When spinel SnGe₂N₄ is calculated with DFT (LDA), the ΔH_mix relative to Ge₃N₄ (Fd3̄m) and Sn₃N₄ (Fd3̄m) is 15.80 meV/atom.